Calculated properties

| Compound | Symmetry | System | Method | Remark | Result |
|---|---|---|---|---|---|
| the reaction MoO2(acac)2* + O* → MoO2(CH3C(O)CHC(CH2)O)(acac)* + OH* on Mo(321) | - | acac: acetylacetonate | harmonic transition-state theory on rev-vdW-DF2 | this method missed its lab check on barriers; the barrier may be far too high, as the path may not begin at the reactant's lowest pose | log10 of the site-normalized forward rate constant in s⁻¹ at unit coverages, 200 °C -5.9; log10 of the site-normalized forward rate constant in s⁻¹ at unit coverages, 300 °C -2.6; log10 of the site-normalized forward rate constant in s⁻¹ at unit coverages, 400 °C -0.3; base-10 logarithm of the per-site reverse rate constant in s⁻¹ at 300 °C and unit coverages -11.1 |
| O-substituted β-Si3N4(10-10) (initially bare, 2 N → 3 O per site, 3.0 sites/nm²) | - | 1.32 nm² cell | RPBE//r2SCAN+rVV10 | a rebuilt layer, which a real surface needn't reach; this coverage is unstable against its neighbours, or a lower structure was missed | surface-modification-induced change in vacuum level relative to the electrostatic potential at the slab center -0.21 eV |
| complex formation in water (S2O3²⁻ + [In(H2O)6]³⁺ ⇌ [In(S2O3)(H2O)5]⁺ + H2O) | - | ligand, in any protonation state: thiosulfate | ωB97M-V/SMD//B3LYP-D4 with no outer waters | this method missed its lab check; the method's mean absolute error on like measurements is 8.1 log units | log stability constant (log₁₀ K) at 25 °C 17.9; ΔG°_rxn(25 °C) -102.2 kJ mol⁻¹ |
| adsorbate-free Si(100) with buckled Si-Si dimers in a p(2×2) arrangement | - | C atom (bonded to 3 H and N) of intact adsorbed HNEtMe, coverage 0.85 per nm² | HSE06 ΔSCF on r2SCAN+rVV10 geometries | - | C 1s XPS binding energy referred to the vacuum level of the surface before adsorption and calibrated to a single measured peak 291.42 eV |
| Cd-substituted wurtzite ZnO (50% cation-site substitution) | - | stress-free, one quasi-random Zn24Cd24O48 cell, single domain | r2SCAN+rVV10 | this method missed its lab check; the gap is narrow, which makes responses unsure | piezo coefficient d33 31.7 pm/V; piezo coefficient d31 -14.2 pm/V; piezo coefficient d15 -22.5 pm/V; effective thin-film piezoelectric constant d33,f, clamped in plane, along c 11.16 pm/V |
| AlN(0001) with every outermost Al atom capped, 75% by NH2 and 25% by NH3 | - | reaction N-H* + HfCp2Cl2 → N-Hf(C5H5)Cl2* + CpH (with that N pulled off the surface, so that the unit has no bond to the surface; HfCp2Cl2 = dichlorobis(cyclopentadienyl)hafnium), 1.00 nm² cell, gas at 10 Pa | transition-state theory on ωB97M-V//r2SCAN+rVV10 | r2SCAN+rVV10 missed its lab check on sticking probabilities; a higher saddle may lie on the way; a lower path may exist; the polar slab has an unscreened field; with estimated vibrations | log10(k/s⁻¹) from the adsorbed state at 250 °C -17.8 |
| ZrCl4/wz-ZnO(10-10), hydroxylated (terminal OH: 3.0 nm⁻², bridging OH: 3.0 nm⁻², H2O: 3.0 nm⁻²) | - | coverage 0.75 per nm², intact | r2SCAN+rVV10 | a bond of the surface opens | Bader net charge on the adsorbed molecule or its fragments -0.14 e; E_vac(after adsorption) − E_vac(before adsorption) 1.55 eV |
| Ge | - | Sn_i center, in the lowest form on its migration path | PBEsol | a rival form or path lies close; the same calculation in r2SCAN missed its lab check | minimum principal component of the elastic dipole tensor, charge state +2, Fermi level at the valence band maximum (positive for expansion) 14.0 eV; middle eigenvalue of the elastic dipole tensor, charge state +2, E_F at the valence band maximum (positive for lattice expansion) 15.0 eV; largest elastic dipole eigenvalue at charge +2, Fermi energy at the valence-band maximum (positive if the lattice expands) 15.2 eV |
| CH3CH2CH2* → CH3CH2CH* + H* on the Mo/N-terminated β-Mo2N(001) surface | - | - | rev-vdW-DF2 | - | transition-state C–H bond length for the bond being broken 1.68 Å; rigid-slab imaginary frequency at the first-order saddle point, given as a positive number 768 cm^-1; net Bader charge of the adsorbate at the transition state -0.67 e; zero-point vibrational energy correction to the forward reaction barrier -0.16 eV |
| shorted VN/PbTiO3/VN ferroelectric capacitor (tetragonal P4mm film, all layers (001)-oriented) | - | 17 cation planes thick, ending in TiO2, rock-salt VN strained to fit the film, abrupt single-domain model | r2SCAN+rVV10 | not checked against measurements; the electrode is strained by up to 5.3%; carriers spilled into the film in r2SCAN+rVV10, so barriers and fields reflect a pinned band edge, not the interface | out-of-plane polarization of the mid-film structure, evaluated at zero field 79.0 μC cm⁻² |
| Si2Ti | Fddd | random substitution of silicon by germanium, 11.9 per 100 lattice sites, or 18% of the Si sites | PBEsol | - | crystallographic density D_x 4.70 g cm⁻³; volume change relative to the perfect crystal with the same number of lattice sites (uncertainty at least 0.5 percentage points) 2.5 % |
| bare Cu(111) slab | - | C atom (in CH3Zn; bonded to 3 H and Zn) of reacted ZnMe2 (split into CH3Zn (on Cu) and CH3 (on Cu)), coverage 1.14 per nm² | r2SCAN on r2SCAN+rVV10 geometries | other products may be lower | Bader charge on C in the ground state -0.38 e |
| bare Rh(111) | - | Ti atom (in Cl3Ti; bonded to 3 Cl, and to 3 Rh of the surface) of the adsorbed product of the step TiCl4 → TiCl3* + Cl*, coverage 1.01 per nm² | r2SCAN+rVV10 | the product may have lower forms | minimum Ti–Cl bond length 2.22 Å; maximum Ti–Cl bond length 2.33 Å; minimum Ti–Rh bond distance to the substrate 2.27 Å; max. Ti-Rh bond length (adsorbate-substrate) 2.87 Å; z coordinate relative to the highest non-hydrogen atom of the slab without adsorbate 2.1 Å |
| gaseous SOI2 | - | name: diiodooxosulfur | ωB97X-D3(BJ) | - | distance between S and O 1.449 Å; distance from central S to ligand I 2.438 Å; I–S–I valence angle 98 degrees; I-S-O bond angle 108 degrees |
| an extra Ru atom in silicon-rich hydrogenated amorphous silicon nitride (SiN:H) with 13% H | - | charge 0, mean over cells' lowest sites | r2SCAN+rVV10 on r2SCAN geometries | not checked against measurements; the glass is a bond-switching model | solution energy referenced to bulk Ru 0.46 eV; solution energy referenced to the isolated Ru atom -6.21 eV |
| elementary step CHNH2* + * → CNH2* + H* on CoSi2(111) with Si termination | - | - | harmonic transition-state theory on RPBE//rev-vdW-DF2 | - | lg(k_fwd/s⁻¹) at 200 °C 6.0; lg(k_fwd/s⁻¹) at 300 °C 7.4; lg(k_fwd/s⁻¹) at 400 °C 8.4; base-10 logarithm of the per-site reverse rate constant in s⁻¹ at 300 °C and unit coverages 5.4 |
| tetragonal perovskite BaO3Ti | - | F_i center | HSE06 | the perfect host is probably unstable at 0 K; a lower state may be missing; the host's gap is unsure; this method missed its lab check | (+1/−1) level relative to the valence band maximum 2.32 eV; (+1/−1) level's depth below the conduction band minimum 1.05 eV |
| gaseous Si(iPr)4 | - | name: tetraisopropylsilane | ωB97X-D3(BJ) | - | Hirshfeld atomic charge of Si 0.36 e; Hirshfeld charge on each isopropyl ligand -0.09 e |
| elementary step Ir(acac)(CO)* → Ir(CO)* + acac* over Ir(211) | - | acac: acetylacetonate | RPBE//rev-vdW-DF2 | this method puts whole depositions too far uphill | reaction energy with each species adsorbed separately -0.73 eV |
| non-crystalline In–Ga–Zn oxide with [In]:[Ga]:[Zn] = 5:1:3 | - | In atom (bonded to 5 O; 3.45 Å from the defect) at interstitial H (charge -1; as H on metal; nearest metals In at 1.8 Å, Ga at 2.0 Å, Ga at 2.6 Å, Zn at 2.8 Å and In at 3.4 Å) | LAK on r2SCAN geometries | such values missed their lab check, which had only other elements; a learned potential made the glass; usually not the lowest form at this charge; the sign means little, as η is near 1 | ¹¹⁵In NMR quadrupolar coupling parameter C_Q -147 MHz |
| Ga vacancy near the interface of Al2O3 on GaN(0001) | - | 1.6 Å into the GaN from interface 2, the N face, (000-1), of GaN against Al2O3, at a site bonded to 4 N | HSE06 | one site in one model; a metastable level; this method missed its lab check | (0/-1) charge transition level above the VBM of GaN 1.36 eV; thermodynamic transition level (0/-1), energy below the conduction band edge of GaN 1.85 eV; (0/-1) charge transition level above the VBM of amorphous Al2O3 2.82 eV; trap level (0/-1) below E_C of a-Al2O3 2.62 eV |
| clean strained Si(001)-(2×1), ε_∥ = −1.5% | - | reaction C (second layer) + Si (top layer) → C (top layer) + Si (second layer) (direct exchange between the top two layers; the two bonded atoms swap places directly, with no adatom or vacancy to help), 2.29 nm² cell | transition-state theory on r2SCAN+rVV10 | not checked against measurements; a bare dimer is flat rather than buckled in some state | log10 of the rate constant in s⁻¹ at 400 °C -3.2; log10 of the rate constant in s⁻¹ at 600 °C 0.6; log10 of the rate constant in s⁻¹ at 800 °C 2.9; log10 of the rate constant in s⁻¹ at 1000 °C 4.5 |
| gas-phase proton-transfer reaction WF6 + HI → WF5I + HF | - | - | PBE0-D3(BJ)//ωB97X-D3(BJ) | the same calculation in ωB97M-V missed its lab check on transition metals' reaction enthalpies | ΔH_r(T = 298 K) 50.8 kJ mol⁻¹ |
| the aqueous cleavage of the Si-Br bond of SiH3-Br by water (helped by HF) | - | 3 further explicit waters, etchant at 1 mol/L, associative path | ωB97M-V/C-PCM//B3LYP-D4 | this method missed its lab check; no saddle was found, so a constrained structure stands in for it | G(TS1) − G(separated reactants) for Si–O formation at 25 °C 33.1 kJ mol⁻¹ |